DFT results

| compound | space group | functional | electron band mass [mₑ] |
|---|---|---|---|
| BiTeF | P6$_3$mc | HSE06+D3(BJ) | 0.27 |